Ga2O3 in the amorphous phase, O atom (bonded to 3 Ga; to 4 Ga without the defect; 2.63 Å from the defect) at an O vacancy (charge +2; the missing O was bonded to 3 Ga; nearest metals Ga at 2.1 Å, Ga at 2.4 Å, Ga at 3.0 Å, Ga at 3.2 Å and Ga at 3.5 Å) by HSE06 on r²SCAN geometries (remark: such values missed their lab check; a learned potential made the glass; the structure isn't a minimum in HSE06; includes a lasting rearrangement of the glass) -> NQCC C_Q for ¹⁷O 6.47 MHz
HfO2, tetragonal, S.G. P42/nmc, 50% of cation sites occupied by Zr, relaxed lattice parameters and positions (zero stress), one Hf16Zr16O64 SQS, no configurational averaging by HSE06 on r²SCAN+rVV10 geometries (remark: not checked against measurements) -> highest occupied level relative to that of the polar Pca2_1 phase, aligned at the anions -0.20 eV, ΔE_C relative to the polar Pca21 phase (aligned at the anions) 0.03 eV
single Pd atom on freestanding pristine monolayer GaS by rev-vdW-DF2 on r²SCAN+rVV10 geometries (remark: the same calculation in r2SCAN+rVV10 missed its lab check) -> E_sheet + E_free atom − E_sheet+atom at the most stable site 2.98 eV, energy at the penetration transition state, referenced to the free atom -1.48 eV
unsupported 10-cation-layer slab model of the rutile (P42/mnm) GeO2 (100) surface, pristine surface by r²SCAN+rVV10 (remark: not checked against measurements) -> in-plane surface stress τ in the direction of the 2.88 Å cell vector (positive in tension) 5.92 N/m, τ_⊥ (surface stress normal to the 2.88 Å cell edge, tension positive) -0.87 N/m, unsigned shear surface stress along the cell's 2.88 Å side 0.00 N/m